{"formula": "clean (110) facet of W", "case": "reaction CoCp2 → C10H9Co* + H* (by C-H scission; CoCp2 = bis(cyclopentadienyl)cobalt), 10 Pa gas pressure, 1.13 nm² cell", "xc": "transition-state theory on rev-vdW-DF2//r2SCAN+rVV10", "remark": "this method missed its lab check on sticking probabilities; the adsorbed molecule has a nearly broken bond", "Arrhenius activation energy for reaction from the adsorbed state (250 °C) [eV]": 0.42, "lg(k/s⁻¹) for the reaction starting from the adsorbed state, 250 °C": 9.4}
{"formula": "a-SiO2 with a surface OH coverage of 4.1 per nm²", "case": "reaction O-H* + Mo(NtBu)2(NMe2)2 → O-Mo(NtBu)2(NMe2)* + HNMe2 (Mo(NtBu)2(NMe2)2 = bis(tert-butylimido)bis(dimethylamido)molybdenum) at a full inhibitor layer of (dimethylamino)trimethylsilane (bound by SiMe3(NMe2) + H* → SiC3H9* + C2H7N; 2.8 per nm²), 10 Pa gas pressure, 1.45 nm² cell", "xc": "transition-state theory on rev-vdW-DF2//r2SCAN+rVV10", "remark": "not checked against measurements; one patch of a glass that a learned potential made; the slab has a lower form; with estimated vibrations", "Arrhenius activation energy for reaction from the adsorbed state (250 °C) [eV]": 2.25, "lg(k/s⁻¹) for the reaction starting from the adsorbed state, 250 °C": -13.9, "decadic logarithm of the reverse reaction rate constant, k in s⁻¹, at 250 °C": 11.7, "log10 of the reaction probability at 250 °C": -29.5}
{"formula": "monoclinic HfO2(001) (aminated, bridging NH2: 3.8 nm⁻², bridging OH: 3.8 nm⁻²)", "case": "reaction NH2* + BuSH → SBu* + NH3 (BuSH = butanethiol), 10 Pa gas pressure, 1.06 nm² cell", "xc": "transition-state theory on HSE06-D3(BJ)//r2SCAN+rVV10", "remark": "r2SCAN+rVV10 missed its lab check on sticking probabilities; the slab has a lower form", "Arrhenius activation energy for reaction from the adsorbed state (250 °C) [eV]": 0.44, "lg(k/s⁻¹) for the reaction starting from the adsorbed state, 250 °C": 8.3, "decadic logarithm of the reverse reaction rate constant, k in s⁻¹, at 250 °C": 10.6, "log10 of the reaction probability at 250 °C": -1.4}
{"formula": "hydroxylated (-111) surface of monoclinic ZrO2, with 4.5 bridging OH groups per nm²", "case": "reaction [C2H3O2]* + Ru(tmm)(CO)3 → [C2H3O2]Ru(tmm)(CO)2* + CO (Ru(tmm)(CO)3 = tricarbonyl(trimethylenemethane)ruthenium) at a full inhibitor layer of acetic acid (bound by AcOH + OH* → C2H3O2* + H2O; 4.5 per nm²), 10 Pa gas pressure, 1.33 nm² cell", "xc": "transition-state theory on optB88-vdW//r2SCAN+rVV10", "remark": "not checked against measurements; with estimated vibrations", "Arrhenius activation energy for reaction from the adsorbed state (250 °C) [eV]": 2.07, "lg(k/s⁻¹) for the reaction starting from the adsorbed state, 250 °C": -6.8, "decadic logarithm of the reverse reaction rate constant, k in s⁻¹, at 250 °C": 9.2, "Ea,des of the gaseous product at 250 °C (Arrhenius) [eV]": 0.44, "log10 of the desorption rate constant of the gaseous product in s⁻¹ at 250 °C": 10.0, "log10 of the reaction probability at 250 °C": -16.5}
{"formula": "bare Ru(0001)", "case": "reaction Et2S → C4H9S* + H* (by C-H scission; Et2S = diethyl sulfide), 1.01 nm² cell, gas at 10 Pa", "xc": "transition-state theory on rev-vdW-DF2//r2SCAN+rVV10", "remark": "this method missed its lab check on sticking probabilities", "Arrhenius activation energy for reaction from the adsorbed state (250 °C) [eV]": 0.40, "lg(k/s⁻¹) for the reaction starting from the adsorbed state, 250 °C": 9.1, "decadic logarithm of the reverse reaction rate constant, k in s⁻¹, at 250 °C": 5.4, "log10 of the reaction probability at 250 °C": 0.0}
{"formula": "β-Si3N4(0001) with 6.0 OH/nm² and 6.0 NH/nm²", "case": "reaction OH* + aniline → NHPh* + H2O, 10 Pa gas pressure, 1.50 nm² cell", "xc": "transition-state theory on r2SCAN+rVV10", "remark": "this method missed its lab check on sticking probabilities; the slab has a lower form", "Arrhenius activation energy for reaction from the adsorbed state (250 °C) [eV]": 2.55, "log10(ν / s⁻¹) of the reaction out of the adsorbed state at 250 °C": 11.7, "lg(k/s⁻¹) for the reaction starting from the adsorbed state, 250 °C": -12.9, "decadic logarithm of the reverse reaction rate constant, k in s⁻¹, at 250 °C": -2.9, "log10 of the reaction probability at 250 °C": -23.6}
{"formula": "amorphous WO3 with 4.1 OH/nm² (model of the native oxide on W)", "case": "reaction O-H* + Ru(EtCp)2 → O-Ru(EtCp)* + EtCpH (Ru(EtCp)2 = bis(ethylcyclopentadienyl)ruthenium) at a full inhibitor layer of acetic acid (bound by AcOH + OH* → C2H3O2* + H2O; 3.4 per nm²), less one molecule per cell,, 10 Pa gas pressure, 1.46 nm² cell", "xc": "transition-state theory on HSE06-D3(BJ)//r2SCAN+rVV10", "remark": "not checked against measurements; from a constrained structure, not a true saddle; its electronic state is in doubt; one patch of a glass that a learned potential made; with estimated vibrations", "Arrhenius activation energy for reaction from the adsorbed state (250 °C) [eV]": 1.70, "lg(k/s⁻¹) for the reaction starting from the adsorbed state, 250 °C": -3.2}
{"formula": "bare Co(0001)", "case": "reaction Hf(NMe2)4 → C8H23HfN4* + H* (by C-H scission; Hf(NMe2)4 = tetrakis(dimethylamido)hafnium) at a full inhibitor layer of acetylacetone (enol) (bound by Hacac → C5H7O2* + ½ H2; 2.7 per nm²), 1.47 nm² cell, gas at 10 Pa", "xc": "transition-state theory on optB88-vdW//r2SCAN+rVV10", "remark": "not checked against measurements; from a constrained structure, not a true saddle; the inhibitors move aside, over an unknown barrier; with estimated vibrations", "Arrhenius activation energy for reaction from the adsorbed state (250 °C) [eV]": 1.37, "lg(k/s⁻¹) for the reaction starting from the adsorbed state, 250 °C": -3.3, "log10 of the reaction probability at 250 °C": -14.8}
{"formula": "amorphous Al2O3 with 7.2 OH per nm²", "case": "reaction O-H* + Hf(MeCp)2Me2 → O-Hf(MeCp)2Me* + CH4 (Hf(MeCp)2Me2 = dimethylbis(methylcyclopentadienyl)hafnium), 2.22 nm² cell, gas at 10 Pa", "xc": "transition-state theory on HSE06-D3(BJ)//r2SCAN+rVV10", "remark": "r2SCAN+rVV10 missed its lab check on sticking probabilities; includes a surface proton's move; one patch of a glass that a learned potential made; the slab has a lower form", "Arrhenius activation energy for reaction from the adsorbed state (250 °C) [eV]": 0.31, "lg(k/s⁻¹) for the reaction starting from the adsorbed state, 250 °C": 8.0}
{"formula": "TiN(111) + 1 ML O (next-layer N sites) + 1/3 ML H (on O)", "case": "reaction O-H* + HfI4 → O-HfI3* + HI, 10 Pa gas pressure, 0.93 nm² cell", "xc": "transition-state theory on optB88-vdW//r2SCAN+rVV10", "remark": "r2SCAN+rVV10 missed its lab check on sticking probabilities", "Arrhenius activation energy for reaction from the adsorbed state (250 °C) [eV]": 0.53, "lg(k/s⁻¹) for the reaction starting from the adsorbed state, 250 °C": 7.1, "decadic logarithm of the reverse reaction rate constant, k in s⁻¹, at 250 °C": 7.5, "log10 of the reaction probability at 250 °C": 0.0}
{"formula": "bare Cu(111)", "case": "reaction Hf(NMe2)4 → C8H23HfN4* + H* (by C-H scission; Hf(NMe2)4 = tetrakis(dimethylamido)hafnium) at a full inhibitor layer of pivalic acid (bound by tBuCOOH → C5H9O2* + ½ H2; 3.4 per nm²), less one molecule per cell,, 1.48 nm² cell, gas at 10 Pa", "xc": "transition-state theory on rev-vdW-DF2//r2SCAN+rVV10", "remark": "not checked against measurements; the inhibitors move aside, over an unknown barrier; with estimated vibrations", "Arrhenius activation energy for reaction from the adsorbed state (250 °C) [eV]": 1.01, "lg(k/s⁻¹) for the reaction starting from the adsorbed state, 250 °C": 3.3, "log10 of the reaction probability at 250 °C": -11.2}
{"formula": "clean (111) facet of Pt", "case": "reaction MoO2Cl2 → MoO2Cl* + Cl* at a full inhibitor layer of acetylacetone (enol) (bound by Hacac → C5H7O2* + ½ H2; 2.4 per nm²), 10 Pa gas pressure, 1.67 nm² cell", "xc": "transition-state theory on optB88-vdW//r2SCAN+rVV10", "remark": "not checked against measurements; a higher saddle may lie on the way; an unconfirmed saddle; the inhibitors move aside, over an unknown barrier; with estimated vibrations", "Arrhenius activation energy for reaction from the adsorbed state (400 °C) [eV]": 0.55, "lg(k/s⁻¹) for the reaction starting from the adsorbed state, 400 °C": 9.1, "decadic logarithm of the reverse reaction rate constant, k in s⁻¹, at 400 °C": 9.5, "log10 of the forward turnover frequency in s⁻¹ at 400 °C, neglecting the reverse reaction": 1.2}
{"formula": "OH-terminated a-Ta2O5 (4.7 groups/nm²) following O–H* + Ru(C5H4C2H5)2(g) → O–Ru(C5H4C2H5)* + C5H5C2H5(g)", "case": "reaction Ru(EtCp)* + H2 → RuH(EtCp)* + H* (with that H on an atom that held the fragment), 10 Pa gas pressure, 1.27 nm² cell", "xc": "transition-state theory on HSE06-D3(BJ)//r2SCAN+rVV10", "remark": "not checked against measurements; one patch of a glass that a learned potential made; the adsorbed molecule has a nearly broken bond; the slab has a lower form", "Arrhenius activation energy for reaction from the adsorbed state (250 °C) [eV]": 1.23, "lg(k/s⁻¹) for the reaction starting from the adsorbed state, 250 °C": 1.1, "log10 of the forward turnover frequency in s⁻¹ at 250 °C, neglecting the reverse reaction": -5.1}
{"formula": "H-passivated Si(100)-2×1 with each dimer atom bonded to one H", "case": "reaction [C4H9O3P]H* + HfCl4 → [C4H9O3P]HfCl3* + HCl at a full inhibitor layer of butylphosphonic acid (bound by BuPO3H2 + H* → PC4H10O3* + H2; 5.1 per nm²), less one molecule per cell,, 10 Pa gas pressure, 1.18 nm² cell", "xc": "transition-state theory on r2SCAN+rVV10", "remark": "not checked against measurements; from a constrained structure, not a true saddle; the products lie above the transition state; with estimated vibrations", "Arrhenius activation energy for reaction from the adsorbed state (250 °C) [eV]": 1.09, "log10(ν / s⁻¹) of the reaction out of the adsorbed state at 250 °C": 13.1, "lg(k/s⁻¹) for the reaction starting from the adsorbed state, 250 °C": 2.6, "log10 of the reaction probability at 250 °C": -5.5}
{"formula": "clean (110) facet of Mo", "case": "reaction MoCp2H2 → MoH(C5H5)2* + H* (MoCp2H2 = bis(cyclopentadienyl)dihydridomolybdenum) at a full inhibitor layer of acetic acid (bound by AcOH → C2H3O* + O* + ½ H2; 3.9 per nm²), 10 Pa gas pressure, 1.54 nm² cell", "xc": "transition-state theory on optB88-vdW//r2SCAN+rVV10", "remark": "not checked against measurements; a higher saddle may lie on the way; a spectator ligand has slipped on or left its metal; with estimated vibrations", "Arrhenius activation energy for reaction from the adsorbed state (250 °C) [eV]": 0.18, "lg(k/s⁻¹) for the reaction starting from the adsorbed state, 250 °C": 11.4, "decadic logarithm of the reverse reaction rate constant, k in s⁻¹, at 250 °C": 8.8, "log10 of the reaction probability at 250 °C": -3.2}